Simulation summary

When Cs2UI5Br [Cm, monoclinic] is calculated with r2SCAN+U, the nearest neighbours (U–Br) is 2.76 Å, the nearest neighbours (U–I) is 3.01 Å, the nearest neighbours (Cs–Br) is 3.81 Å and the nearest neighbours (Cs–I) is 3.96 Å. We ran r2SCAN+U on the cesium zinc manganese fluoride Cs2ZnMnF6 [Fm-3m, cubic] and found that its energy above hull is 22 meV/atom and its density is 5.33 g/cm³. When AgGaSn [P4/nmm] is calculated with r2SCAN, the mean Bader charge (Ag) is -0.38 e, the mean Bader charge (Ga) is 0.18 e and the mean Bader charge (Sn) is 0.20 e. When C7H8BBrO3 [P-1, triclinic] is calculated with r2SCAN+rVV10, the mean Bader basin volume (C) is 10.3 Å³, the mean Bader basin volume (H) is 5.1 Å³, the mean Bader basin volume (B) is 2.0 Å³, the mean Bader basin volume (O) is 16.4 Å³ and the mean Bader basin volume (Br) is 38.3 Å³.